Relaxed structures from a DFT study of In on Mg's site in Mg3CdTe4 (P-43m)

They can include metastable forms and reference structures, such as a clean host or a free molecule. Learned potentials proposed many of the starting structures, and made any amorphous part.

A periodic cell (Cd6InMg17Te24, charge +1), relaxed in r2SCAN+rVV10:
48
Lattice="6.4584 -6.4584 6.4584 6.4584 -6.4584 -6.4584 6.4584 12.9167 0" pbc="T T T"
Te 8.087 -4.866 -4.86
Te 11.293 -1.652 -4.822
Te 8.077 1.636 -4.816
Te 11.264 4.799 -4.816
Mg 9.708 0.009 -3.276
Mg 9.644 6.431 -3.27
Mg 9.7 -6.483 -3.192
In 6.448 -3.244 -3.244
Mg 12.91 3.198 -3.241
Te 11.291 -4.834 -1.64
Te 8.093 -1.627 -1.625
Te 14.555 -1.645 -1.642
Te 4.809 1.642 -1.634
Te 11.273 1.613 -1.643
Te 8.085 4.821 -1.637
Te 14.549 4.797 -1.643
Te 11.268 8.072 -1.623
Cd 12.968 -6.444 -0.035
Mg 9.713 -3.268 0.011
Mg 16.131 -3.244 -0.008
Cd 6.416 0.026 0.019
Cd 12.922 -0.012 -0.017
Cd 19.284 -0.037 -0.036
Mg 9.682 3.216 -0.024
Mg 16.114 3.178 -0.012
Mg 3.24 3.268 -0.017
Cd 12.945 6.412 0.015
Cd 6.442 6.453 -0.017
Mg 9.645 9.721 0.01
Te 11.266 -8.074 1.613
Te 8.093 -4.838 1.623
Te 4.807 -1.634 1.628
Te 11.275 -1.637 1.615
Te 8.097 1.622 1.616
Te 14.522 1.636 1.642
Te 11.256 4.824 1.612
Te 8.087 8.082 1.612
Mg 6.45 -3.239 3.211
Mg 12.903 -3.216 3.223
Mg 9.688 -0.008 3.212
Mg 6.48 3.218 3.221
Mg 12.872 3.226 3.222
Mg 9.666 6.45 3.212
Mg 9.654 -6.444 3.271
Te 8.089 -1.651 4.797
Te 11.261 1.624 4.819
Te 14.516 4.821 4.817
Te 11.262 8.098 4.796

A periodic cell (Cd6InMg17Te24, charge -1), relaxed in r2SCAN+rVV10:
48
Lattice="6.4584 -6.4584 6.4584 6.4584 -6.4584 -6.4584 6.4584 12.9167 0" pbc="T T T"
Te 8.249 -4.817 -4.85
Te 11.275 -1.565 -4.787
Te 8.143 1.679 -4.798
Te 11.334 4.872 -4.848
In 5.339 -4.327 -4.332
Mg 9.71 -6.443 -3.171
Mg 12.854 3.242 -3.199
Mg 9.726 6.486 -3.163
Mg 9.565 -0.075 -3.119
Te 7.888 -1.81 -1.818
Te 1.745 -1.714 -1.695
Te 11.261 -4.714 -1.637
Te 14.558 -1.628 -1.63
Te 11.226 1.626 -1.625
Te 4.88 1.651 -1.592
Te 8.081 4.823 -1.627
Te 14.513 4.831 -1.63
Te 11.263 8.02 -1.4
Cd 12.958 -6.32 -0.056
Mg 9.571 -3.103 -0.081
Cd 6.58 -0.09 -0.071
Mg 9.699 -9.625 0.001
Mg 16.175 -3.193 0.019
Cd 0.208 -0.042 -0.046
Cd 12.887 -0.002 -0.007
Mg 9.675 3.24 0.027
Mg 3.293 3.288 -0.014
Cd 6.503 -6.492 0.14
Mg 3.261 -3.22 0.115
Cd 6.502 6.473 0.05
Te 11.26 -7.879 1.524
Te 11.253 -1.636 1.625
Te 8.086 1.633 1.641
Te 14.557 1.612 1.617
Te 8.131 -4.765 1.67
Te 4.857 -1.575 1.681
Te 11.28 4.773 1.712
Te 8.086 8.118 1.725
Mg 9.737 -6.39 3.24
Mg 6.465 -3.201 3.245
Mg 12.902 -3.224 3.22
Mg 9.71 0.028 3.233
Mg 12.944 3.171 3.242
Mg 6.454 3.26 3.202
Mg 9.728 6.482 3.273
Te 8.113 -1.592 4.83
Te 4.889 -4.826 4.867
Te 11.302 1.631 4.867

A periodic cell (Cd6InMg17Te24, atomic moments summing to 0.6 μB), relaxed in r2SCAN+rVV10:
48
Lattice="6.4584 -6.4584 6.4584 6.4584 -6.4584 -6.4584 6.4584 12.9167 0" pbc="T T T"
Te 8.175 -4.921 -4.952
Te 8.096 1.621 -4.852
Te 11.264 4.823 -4.851
Te 11.268 -1.638 -4.84
Mg 9.7 -6.477 -3.239
In 6.458 -3.24 -3.219
Mg 12.902 -3.201 -3.231
Mg 9.714 0.029 -3.248
Mg 6.479 3.2 -3.24
Mg 12.885 3.242 -3.237
Mg 9.643 6.413 -3.245
Te 11.256 -4.793 -1.664
Te 4.83 1.613 -1.673
Te 14.521 4.834 -1.664
Te 14.543 -1.635 -1.634
Te 11.279 1.653 -1.626
Te 8.079 4.785 -1.625
Te 8.196 -1.529 -1.533
Te 11.161 7.981 -1.535
Cd 12.913 -6.427 -0.063
Mg 3.258 3.231 -0.054
Mg 9.708 -3.233 0.037
Mg 16.142 -3.238 -0.021
Cd 6.432 0.024 0.026
Cd 12.901 -0.008 -0.009
Mg 9.671 3.21 0.019
Mg 16.101 3.219 -0.048
Cd 6.454 6.444 -0.012
Cd 12.896 6.407 0.036
Mg 9.638 9.677 0.038
Te 11.193 -8.011 1.516
Te 8.066 -4.824 1.62
Te 4.821 -1.656 1.63
Te 14.551 1.619 1.616
Te 11.305 -1.644 1.657
Te 8.071 1.646 1.664
Te 11.259 4.788 1.668
Te 8.051 8.081 1.658
Mg 9.652 -6.453 3.212
Mg 6.453 -3.237 3.223
Mg 9.683 -0.008 3.214
Mg 12.909 3.183 3.217
Mg 9.672 6.458 3.229
Te 8.09 -1.638 4.804
Te 11.274 1.613 4.818
Te 14.555 4.775 4.783
Te 11.272 8.09 4.808
Cd 12.907 6.408 6.392

A periodic cell (Cd6InMg17Te24, charge -1), relaxed in r2SCAN+rVV10:
48
Lattice="6.4584 -6.4584 6.4584 6.4584 -6.4584 -6.4584 6.4584 12.9167 0" pbc="T T T"
Te 8.172 -4.896 -5.099
Te 11.283 4.879 -4.875
Te 11.223 -1.612 -4.834
Mg 9.682 -6.411 -3.297
Mg 9.675 0.127 -3.285
Mg 9.611 6.449 -3.285
Mg 12.862 -3.178 -3.201
Mg 12.916 3.329 -3.218
In 7.471 -4.255 -2.225
Te 4.781 1.669 -1.757
Te 11.233 -11.221 -1.685
Te 11.262 1.742 -1.659
Te 8.021 4.827 -1.663
Te 8.114 -8.044 -1.612
Te 11.262 -4.795 -1.62
Te 14.517 -1.573 -1.647
Te 8.107 -1.349 -1.599
Te 11.054 8.018 -1.565
Mg 9.607 -3.13 -0.061
Mg 3.221 3.294 -0.13
Mg 16.135 -3.179 -0.039
Cd 6.359 0.129 0
Cd 12.856 0.057 -0.039
Mg 9.63 3.275 -0.008
Cd 12.811 6.441 0.027
Cd 6.422 6.469 0.004
Mg 9.617 9.746 0.013
Mg 9.774 -9.57 0.057
Cd 12.767 -6.53 0.077
Te 14.519 -4.779 1.538
Te 8.095 -4.837 1.607
Te 4.84 -1.634 1.617
Te 11.248 -1.585 1.607
Te 8.035 1.721 1.649
Te 14.546 1.658 1.553
Te 8.019 8.136 1.644
Te 11.229 4.791 1.687
Te 11.462 -8.28 1.788
Mg 9.765 -6.552 3.082
Mg 6.489 -3.233 3.201
Mg 12.895 -3.216 3.155
Mg 9.636 0.044 3.189
Mg 12.919 3.175 3.2
Mg 9.65 6.509 3.207
Te 14.544 4.809 4.718
Te 8.036 -1.551 4.786
Te 11.254 1.639 4.808
Cd 12.887 6.46 6.299

A periodic cell (Cd12InMg35Te48, charge +1), relaxed in r2SCAN+rVV10:
96
Lattice="6.4584 12.9167 6.4584 6.4584 6.4584 -12.9167 -6.4584 12.9167 -6.4584" pbc="T T T"
Mg 3.261 19.34 -16.106
Te 4.811 14.554 -14.559
Te 1.627 17.727 -14.555
Te 4.817 27.465 -14.541
Mg 3.234 16.152 -12.907
Cd 0.05 19.335 -12.869
Mg 3.265 22.561 -12.882
Te 4.81 11.31 -11.313
Te 1.635 14.545 -11.289
Te 8.094 14.567 -11.272
Te -1.644 17.739 -11.284
Te 4.822 17.747 -11.282
Te 1.632 21.014 -11.264
Te 4.823 24.207 -11.285
In 6.461 9.692 -9.688
Mg 0.003 16.146 -9.682
Mg 6.459 16.169 -9.685
Mg 3.237 19.371 -9.674
Mg 0.003 22.607 -9.662
Mg 6.457 22.598 -9.687
Mg 3.23 25.828 -9.674
Mg 6.457 29.04 -9.688
Mg 3.2 12.95 -9.644
Te 4.81 8.067 -8.068
Te 1.627 11.274 -8.101
Te 8.109 11.308 -8.062
Te -1.641 14.539 -8.094
Te 4.825 14.57 -8.096
Te 1.631 17.74 -8.09
Te 8.095 17.746 -8.087
Te 4.822 21.015 -8.09
Te 1.638 24.201 -8.085
Te 8.094 24.207 -8.091
Te 4.819 27.469 -8.092
Cd 0.011 12.924 -6.453
Mg 9.68 16.149 -6.462
Mg -3.198 16.183 -6.488
Cd 0.007 19.383 -6.459
Cd 6.451 19.374 -6.463
Mg 3.226 22.601 -6.456
Mg 9.653 22.564 -6.491
Cd 6.445 25.832 -6.461
Mg 3.223 29.05 -6.457
Mg 3.199 9.73 -6.423
Cd 6.41 12.964 -6.413
Mg 3.228 16.159 -6.447
Te 1.639 8.081 -4.829
Te -1.637 11.282 -4.836
Te 4.83 11.278 -4.808
Te -4.815 14.522 -4.849
Te 8.104 14.55 -4.818
Te 1.642 14.552 -4.824
Te -1.626 17.732 -4.819
Te 4.829 17.747 -4.821
Te 11.286 17.728 -4.815
Te 1.636 21.009 -4.818
Te 8.084 21.016 -4.818
Te 4.823 24.196 -4.83
Mg 9.652 19.343 -3.269
Mg -3.195 19.403 -3.268
Mg 3.235 6.462 -3.22
Mg 0.007 9.691 -3.23
Mg 3.228 12.924 -3.22
Mg 0.019 16.147 -3.228
Mg 6.454 16.149 -3.229
Mg 3.227 19.372 -3.229
Mg -0.006 22.599 -3.236
Mg 6.439 22.602 -3.232
Mg 3.228 25.826 -3.244
Te 1.625 4.815 -1.646
Te 4.821 8.093 -1.63
Te 1.635 11.282 -1.634
Te -1.627 14.556 -1.644
Te 4.828 14.554 -1.637
Te 1.637 17.741 -1.634
Te 8.098 17.744 -1.627
Te 4.822 21.006 -1.639
Te 1.641 24.194 -1.635
Cd 0.051 6.51 -0.044
Mg 3.238 9.697 -0.001
Cd 0.008 12.917 0.007
Cd 6.457 12.917 -0.003
Mg 3.229 16.143 -0.005
Cd 0.013 19.375 -0.001
Cd 6.443 19.372 -0.002
Mg 3.231 22.589 -0.004
Te 4.827 11.285 1.637
Te 8.093 14.546 1.633
Te 1.638 14.558 1.636
Te 4.818 17.738 1.63
Te 1.639 21.01 1.636
Mg 3.221 12.91 3.22
Mg 6.455 16.142 3.205
Mg 3.227 19.369 3.216
Te 4.821 14.556 4.806
Cd 6.405 12.869 6.406

A periodic cell (Cd12InMg35Te48, charge -1), relaxed in r2SCAN+rVV10:
96
Lattice="6.4584 12.9167 6.4584 6.4584 6.4584 -12.9167 -6.4584 12.9167 -6.4584" pbc="T T T"
Mg 0.01 16.15 -16.157
Te 4.791 27.444 -14.576
Te 1.641 17.737 -14.544
Te 4.816 21.031 -14.526
Mg 3.113 22.697 -13.02
Mg 3.249 9.728 -12.911
Cd 0.027 12.925 -12.939
Mg -3.216 16.144 -12.923
Mg 3.24 16.145 -12.915
Cd 6.451 19.398 -12.909
Cd 6.436 25.838 -12.927
Cd 0.038 19.344 -12.841
Te 4.778 11.488 -11.366
Te 1.624 14.575 -11.287
Te 4.833 17.738 -11.275
Te 1.672 21.03 -11.269
Te 4.789 24.189 -11.324
Te -1.638 17.706 -11.248
In 5.346 8.586 -10.785
Mg 0.015 9.686 -9.689
Mg -3.195 12.907 -9.706
Mg 3.23 12.969 -9.669
Mg 0.013 16.142 -9.673
Mg 6.463 16.133 -9.68
Mg 3.233 19.376 -9.687
Mg 6.43 22.613 -9.725
Mg 3.234 25.839 -9.71
Mg 3.265 6.475 -9.649
Mg 9.573 12.816 -9.597
Te 7.901 11.094 -8.284
Te 1.655 11.282 -8.095
Te -1.615 14.542 -8.105
Te 4.845 14.559 -8.059
Te 1.643 17.742 -8.082
Te 8.104 17.74 -8.088
Te 4.828 21.011 -8.101
Te 1.647 24.203 -8.098
Te 8.077 24.185 -8.133
Te 4.83 27.468 -8.108
Te 4.767 8.028 -7.875
Cd 6.572 12.811 -6.567
Cd 0.036 6.442 -6.46
Mg -3.199 9.661 -6.458
Cd -6.308 12.871 -6.504
Cd 0.016 12.914 -6.464
Mg 3.238 16.136 -6.453
Mg -3.182 16.174 -6.477
Cd 6.455 19.373 -6.46
Mg 3.241 22.607 -6.463
Mg 3.222 9.719 -6.39
Mg 9.709 16.14 -6.447
Cd -0.005 19.371 -6.449
Te -4.663 14.517 -4.868
Te 8.089 14.53 -4.855
Te 1.619 8.093 -4.794
Te -1.616 11.273 -4.837
Te 4.849 11.33 -4.81
Te 1.632 14.555 -4.813
Te 4.827 17.732 -4.82
Te 11.323 17.74 -4.848
Te -1.637 17.77 -4.803
Te 1.658 20.998 -4.833
Te 8.075 21.007 -4.826
Te 4.854 24.2 -4.845
Mg 0.016 3.225 -3.224
Mg 3.245 6.465 -3.233
Mg 0.009 9.71 -3.227
Mg 6.46 9.694 -3.244
Mg -3.189 12.902 -3.208
Mg 3.239 12.924 -3.222
Mg -0.019 16.146 -3.228
Mg 6.469 16.116 -3.25
Mg 3.241 19.363 -3.224
Mg -0.016 22.555 -3.248
Te -1.644 8.126 -1.675
Te 8.093 17.706 -1.653
Te 1.689 24.119 -1.707
Te 1.649 4.836 -1.641
Te 4.834 8.104 -1.636
Te 1.64 11.297 -1.619
Te 4.829 14.557 -1.624
Te 1.634 17.737 -1.633
Te 4.85 20.991 -1.636
Cd 0.044 6.541 -0.042
Mg 3.24 9.695 0.009
Cd 6.475 12.918 0.002
Mg 3.236 16.152 0.007
Te 4.839 11.286 1.638
Te 8.115 14.549 1.637
Te 1.649 14.554 1.646
Te 4.841 17.74 1.636
Te 1.638 21.001 1.622
Te 1.674 8.108 1.652
Mg 3.251 12.924 3.246
Mg 3.231 19.37 3.222
Te 4.868 14.537 4.824

A periodic cell (Cd6InMg17Te24, charge -1), relaxed in r2SCAN+rVV10:
48
Lattice="6.4584 -6.4584 6.4584 6.4584 -6.4584 -6.4584 6.4584 12.9167 0" pbc="T T T"
Te 8.343 -4.975 -5.137
Te 11.292 4.865 -4.867
Te 11.278 -1.622 -4.835
Mg 9.749 -6.447 -3.307
Mg 12.892 -3.184 -3.206
Mg 9.761 0.099 -3.24
Mg 12.884 3.326 -3.183
Mg 9.593 6.362 -3.236
In 6.55 -3.623 -2.962
Te 8.122 -8.02 -1.657
Te 4.86 1.577 -1.744
Te 11.261 -4.789 -1.644
Te 14.563 -1.611 -1.643
Te 8.25 -1.408 -1.551
Te 11.301 1.728 -1.592
Te 8.019 4.72 -1.639
Te 10.828 7.743 -1.262
Mg 3.339 3.249 -0.141
Mg 9.723 -9.621 -0.017
Cd 12.868 -6.474 -0.018
Mg 9.691 -3.155 -0.016
Mg 16.182 -3.209 -0.04
Cd 12.917 0.017 -0.019
Cd 6.475 0.053 0.013
Mg 9.669 3.257 0.046
Cd 6.503 6.445 0.013
Cd 12.893 6.409 0.048
Mg 9.589 9.719 0.108
Te 14.594 -4.83 1.549
Te 11.348 -8.143 1.631
Te 8.121 -4.828 1.589
Te 4.891 -1.666 1.625
Te 11.323 -1.627 1.645
Te 14.598 1.625 1.585
Te 8.075 1.687 1.693
Te 11.297 4.755 1.724
Te 7.999 8.118 1.736
Mg 9.713 -6.523 3.133
Mg 6.507 -3.262 3.212
Mg 12.936 -3.308 3.156
Mg 9.685 -0.001 3.205
Mg 12.945 3.122 3.227
Mg 9.697 6.48 3.208
Te 14.572 4.753 4.742
Te 4.824 -4.806 4.799
Te 8.098 -1.619 4.794
Te 11.295 1.587 4.832
Cd 6.499 -6.488 6.346

A periodic cell (Cd6InMg17Te24, charge -1), relaxed in r2SCAN+rVV10 with forces of up to 0.10 eV/Å left:
48
Lattice="6.4584 -6.4584 6.4584 6.4584 -6.4584 -6.4584 6.4584 12.9167 0" pbc="T T T"
Te 8.035 -4.805 -4.874
Te 11.241 -1.624 -4.859
Te 8.086 1.578 -4.859
Te 11.253 4.838 -4.893
Mg 9.667 -6.381 -3.316
Mg 12.95 3.328 -3.306
Mg 12.878 -3.096 -3.169
Mg 9.792 0.107 -3.223
Mg 9.666 6.418 -3.225
Mg 6.56 3.147 -3.143
In 6.671 -2.742 -2.939
Te 8.08 -8.015 -1.716
Te 11.253 -4.76 -1.67
Te 4.808 1.583 -1.664
Te 11.405 1.756 -1.65
Te 11.224 8.031 -1.658
Te 8.125 11.247 -1.668
Te 14.558 -1.577 -1.591
Te 8.136 4.771 -1.569
Te 8.688 -1.075 -1.038
Cd 12.854 -6.465 -0.08
Mg 16.06 3.229 -0.109
Mg 16.127 -3.257 -0.017
Cd 12.879 0.023 0.039
Mg 3.201 3.173 -0.027
Cd 6.46 6.444 -0.017
Cd 12.858 6.456 -0.037
Mg 9.704 9.632 -0.03
Cd 6.429 0.087 0.102
Mg 9.719 3.17 0.055
Mg 9.792 -3.245 0.15
Te 11.128 -8.044 1.436
Te 8.035 -4.814 1.622
Te 4.797 -1.639 1.626
Te 14.566 1.637 1.635
Te 8.083 8.09 1.627
Te 11.299 4.805 1.662
Te 11.427 -1.669 1.778
Te 8.052 1.749 1.767
Mg 9.659 -6.48 3.14
Mg 6.442 -3.205 3.223
Mg 9.685 -0.009 3.181
Mg 12.934 3.207 3.234
Mg 9.69 6.46 3.212
Te 8.106 -1.63 4.797
Te 11.278 1.617 4.809
Te 11.277 8.093 4.794
Cd 6.497 -6.464 6.405

A periodic cell (Cd6InMg17Te24, charge +1), relaxed in HSE06:
48
Lattice="6.4584 -6.4584 6.4584 6.4584 -6.4584 -6.4584 6.4584 12.9167 0" pbc="T T T"
Te 8.087 -4.866 -4.86
Te 11.293 -1.652 -4.822
Te 8.077 1.636 -4.816
Te 11.264 4.799 -4.816
Mg 9.708 0.009 -3.276
Mg 9.644 6.431 -3.27
Mg 9.7 -6.483 -3.192
In 6.448 -3.244 -3.244
Mg 12.91 3.198 -3.241
Te 11.291 -4.834 -1.64
Te 8.093 -1.627 -1.625
Te 14.555 -1.645 -1.642
Te 4.809 1.642 -1.634
Te 11.273 1.613 -1.643
Te 8.085 4.821 -1.637
Te 14.549 4.797 -1.643
Te 11.268 8.072 -1.623
Cd 12.968 -6.444 -0.035
Mg 9.713 -3.268 0.011
Mg 16.131 -3.244 -0.008
Cd 6.416 0.026 0.019
Cd 12.922 -0.012 -0.017
Cd 19.284 -0.037 -0.036
Mg 9.682 3.216 -0.024
Mg 16.114 3.178 -0.012
Mg 3.24 3.268 -0.017
Cd 12.945 6.412 0.015
Cd 6.442 6.453 -0.017
Mg 9.645 9.721 0.01
Te 11.266 -8.074 1.613
Te 8.093 -4.838 1.623
Te 4.807 -1.634 1.628
Te 11.275 -1.637 1.615
Te 8.097 1.622 1.616
Te 14.522 1.636 1.642
Te 11.256 4.824 1.612
Te 8.087 8.082 1.612
Mg 6.45 -3.239 3.211
Mg 12.903 -3.216 3.223
Mg 9.688 -0.008 3.212
Mg 6.48 3.218 3.221
Mg 12.872 3.226 3.222
Mg 9.666 6.45 3.212
Mg 9.654 -6.444 3.271
Te 8.089 -1.651 4.797
Te 11.261 1.624 4.819
Te 14.516 4.821 4.817
Te 11.262 8.098 4.796

A periodic cell (Cd6InMg17Te24, charge -1), relaxed in HSE06:
48
Lattice="6.4584 -6.4584 6.4584 6.4584 -6.4584 -6.4584 6.4584 12.9167 0" pbc="T T T"
Te 8.256 -4.844 -4.872
Te 11.282 -1.566 -4.794
Te 8.14 1.677 -4.8
Te 11.335 4.856 -4.841
In 5.357 -4.305 -4.312
Mg 9.716 -6.444 -3.174
Mg 12.862 3.234 -3.195
Mg 9.725 6.487 -3.169
Mg 9.575 -0.07 -3.127
Te 7.921 -1.775 -1.782
Te 1.737 -1.706 -1.69
Te 11.272 -4.728 -1.634
Te 14.557 -1.625 -1.627
Te 11.23 1.624 -1.619
Te 4.882 1.658 -1.596
Te 8.081 4.825 -1.627
Te 14.52 4.831 -1.63
Te 11.246 8.005 -1.381
Cd 12.963 -6.324 -0.052
Mg 9.581 -3.114 -0.076
Cd 6.572 -0.085 -0.071
Cd 0.191 -0.049 -0.053
Mg 9.7 -9.632 0.006
Mg 16.174 -3.195 0.02
Cd 12.886 -0.003 -0.007
Mg 9.675 3.239 0.026
Mg 3.291 3.287 -0.013
Cd 6.498 6.473 0.043
Cd 6.511 -6.493 0.134
Mg 3.256 -3.214 0.114
Te 11.244 -7.862 1.517
Te 11.253 -1.629 1.623
Te 8.085 1.629 1.638
Te 14.536 1.612 1.618
Te 8.124 -4.768 1.671
Te 4.861 -1.577 1.679
Te 11.283 4.781 1.704
Te 8.082 8.111 1.715
Mg 9.732 -6.384 3.248
Mg 6.466 -3.2 3.243
Mg 12.904 -3.22 3.215
Mg 9.706 0.027 3.233
Mg 12.937 3.178 3.245
Mg 6.455 3.259 3.203
Mg 9.722 6.479 3.268
Te 8.111 -1.591 4.832
Te 4.884 -4.829 4.852
Te 11.3 1.631 4.865

A periodic cell (Cd6InMg17Te24, net moment 1 μB), relaxed in HSE06:
48
Lattice="6.4584 -6.4584 6.4584 6.4584 -6.4584 -6.4584 6.4584 12.9167 0" pbc="T T T"
Te 8.181 -4.939 -4.951
Te 11.274 -1.638 -4.837
Te 8.088 1.621 -4.839
Te 11.255 4.818 -4.84
Mg 9.711 -6.489 -3.232
In 6.456 -3.237 -3.232
Mg 9.72 0.028 -3.248
Mg 6.462 3.208 -3.24
Mg 12.891 3.232 -3.246
Mg 9.634 6.415 -3.242
Te 11.274 -4.805 -1.667
Te 4.829 1.616 -1.66
Te 14.528 4.821 -1.668
Te 14.55 -1.637 -1.639
Te 11.289 1.648 -1.632
Te 8.069 4.788 -1.628
Te 8.204 -1.535 -1.532
Te 11.161 7.979 -1.537
Cd 12.924 -6.435 -0.053
Mg 9.724 -3.244 0.031
Mg 16.132 -3.241 -0.013
Cd 6.447 0.029 0.029
Cd 12.913 -0.009 -0.013
Mg 3.255 3.234 -0.042
Mg 9.68 3.217 -0.002
Mg 16.101 3.209 -0.041
Cd 12.913 6.407 0.023
Cd 6.449 6.45 -0.013
Mg 9.638 9.689 0.025
Te 11.172 -7.999 1.515
Te 8.069 -4.82 1.616
Te 4.829 -1.656 1.622
Te 11.302 -1.638 1.649
Te 14.541 1.624 1.625
Te 11.263 4.796 1.65
Te 8.06 8.084 1.645
Te 8.088 1.651 1.654
Mg 9.642 -6.441 3.229
Mg 6.45 -3.239 3.222
Mg 9.682 -0.009 3.215
Mg 12.892 3.192 3.219
Mg 6.456 3.251 3.221
Mg 9.672 6.453 3.217
Te 8.09 -1.645 4.804
Te 11.263 1.616 4.822
Te 14.538 4.784 4.786
Te 11.268 8.088 4.806
Cd 12.884 6.407 6.404

A periodic cell (Cd6InMg17Te24, charge +1), relaxed in DD-RSH-CAM:
48
Lattice="6.4584 -6.4584 6.4584 6.4584 -6.4584 -6.4584 6.4584 12.9167 0" pbc="T T T"
Te 8.09 -4.861 -4.854
Te 11.287 -1.656 -4.818
Te 8.083 1.639 -4.811
Te 11.26 4.795 -4.81
Mg 9.708 0.009 -3.274
Mg 9.644 6.432 -3.271
Mg 9.7 -6.484 -3.193
In 6.446 -3.246 -3.243
Mg 12.911 3.199 -3.24
Te 11.286 -4.831 -1.646
Te 8.095 -1.634 -1.63
Te 14.56 -1.648 -1.648
Te 4.804 1.645 -1.64
Te 11.271 1.619 -1.647
Te 8.09 4.817 -1.643
Te 14.554 4.795 -1.646
Te 11.263 8.074 -1.626
Cd 12.969 -6.444 -0.036
Mg 9.713 -3.269 0.011
Mg 16.131 -3.243 -0.007
Cd 6.417 0.026 0.017
Cd 12.922 -0.013 -0.018
Cd 19.285 -0.037 -0.035
Mg 9.683 3.217 -0.023
Mg 16.114 3.178 -0.012
Mg 3.239 3.267 -0.017
Cd 12.946 6.412 0.016
Cd 6.442 6.452 -0.019
Mg 9.645 9.721 0.01
Te 11.263 -8.079 1.616
Te 8.096 -4.834 1.629
Te 4.804 -1.639 1.631
Te 11.269 -1.64 1.619
Te 8.103 1.625 1.621
Te 14.525 1.641 1.644
Te 11.253 4.819 1.619
Te 8.09 8.086 1.615
Mg 6.448 -3.24 3.211
Mg 12.903 -3.216 3.222
Mg 9.688 -0.007 3.215
Mg 6.479 3.218 3.221
Mg 12.873 3.227 3.223
Mg 9.667 6.451 3.211
Mg 9.654 -6.445 3.27
Te 8.092 -1.657 4.793
Te 11.258 1.63 4.815
Te 14.522 4.819 4.813
Te 11.257 8.1 4.793

A periodic cell (Cd6InMg17Te24, charge -1), relaxed in DD-RSH-CAM:
48
Lattice="6.4584 -6.4584 6.4584 6.4584 -6.4584 -6.4584 6.4584 12.9167 0" pbc="T T T"
Te 8.263 -4.844 -4.873
Te 11.28 -1.57 -4.792
Te 8.142 1.681 -4.797
Te 11.331 4.848 -4.836
In 5.366 -4.297 -4.304
Mg 9.717 -6.443 -3.174
Mg 12.863 3.232 -3.194
Mg 9.724 6.486 -3.174
Mg 9.577 -0.068 -3.132
Te 7.934 -1.772 -1.779
Te 1.74 -1.709 -1.693
Te 11.272 -4.726 -1.637
Te 14.56 -1.63 -1.63
Te 11.226 1.627 -1.622
Te 4.879 1.664 -1.6
Te 8.084 4.821 -1.63
Te 14.526 4.826 -1.635
Te 11.235 8.004 -1.382
Cd 12.965 -6.326 -0.052
Mg 9.584 -3.118 -0.074
Cd 6.567 -0.084 -0.07
Cd 0.186 -0.05 -0.054
Mg 9.699 -9.636 0.006
Mg 16.174 -3.196 0.021
Cd 12.885 -0.003 -0.007
Mg 9.675 3.238 0.026
Mg 3.292 3.287 -0.013
Cd 6.498 6.474 0.043
Cd 6.514 -6.493 0.133
Mg 3.254 -3.212 0.115
Te 11.233 -7.862 1.517
Te 11.25 -1.632 1.626
Te 8.088 1.633 1.641
Te 14.535 1.617 1.623
Te 8.128 -4.765 1.675
Te 4.856 -1.582 1.684
Te 11.279 4.779 1.706
Te 8.086 8.116 1.718
Mg 9.731 -6.383 3.249
Mg 6.467 -3.2 3.242
Mg 12.904 -3.219 3.214
Mg 9.706 0.026 3.232
Mg 12.936 3.18 3.246
Mg 6.455 3.258 3.203
Mg 9.721 6.479 3.267
Te 4.88 -4.824 4.844
Te 8.116 -1.595 4.828
Te 11.295 1.635 4.86

A periodic cell (Cd6InMg17Te24, net moment 1 μB), relaxed in DD-RSH-CAM:
48
Lattice="6.4584 -6.4584 6.4584 6.4584 -6.4584 -6.4584 6.4584 12.9167 0" pbc="T T T"
Te 8.185 -4.935 -4.945
Te 11.268 -1.641 -4.832
Te 8.094 1.624 -4.835
Te 11.252 4.814 -4.834
Mg 9.711 -6.49 -3.233
In 6.454 -3.238 -3.232
Mg 9.72 0.028 -3.245
Mg 12.892 3.233 -3.246
Mg 9.634 6.416 -3.243
Te 11.269 -4.802 -1.673
Te 4.824 1.619 -1.666
Te 14.533 4.819 -1.671
Te 14.555 -1.64 -1.645
Te 11.287 1.654 -1.636
Te 8.075 4.785 -1.634
Te 8.207 -1.542 -1.537
Te 11.156 7.981 -1.541
Cd 12.924 -6.435 -0.054
Mg 9.724 -3.245 0.031
Mg 16.133 -3.24 -0.012
Cd 6.447 0.029 0.028
Cd 12.913 -0.01 -0.014
Mg 3.255 3.233 -0.041
Mg 9.68 3.218 -0.001
Mg 16.101 3.209 -0.04
Cd 6.449 6.45 -0.015
Cd 12.913 6.407 0.024
Mg 9.638 9.689 0.025
Te 11.169 -8.003 1.518
Te 8.072 -4.815 1.622
Te 4.826 -1.661 1.625
Te 14.544 1.628 1.628
Te 8.063 8.088 1.648
Te 11.296 -1.641 1.653
Te 8.095 1.654 1.659
Te 11.259 4.791 1.656
Mg 9.642 -6.441 3.228
Mg 6.448 -3.24 3.223
Mg 12.92 -3.25 3.218
Mg 9.682 -0.008 3.218
Mg 12.893 3.193 3.219
Mg 6.456 3.251 3.221
Mg 9.672 6.454 3.215
Te 8.092 -1.651 4.8
Te 11.261 1.623 4.817
Te 14.543 4.782 4.782
Te 11.263 8.089 4.803
Cd 12.884 6.407 6.404
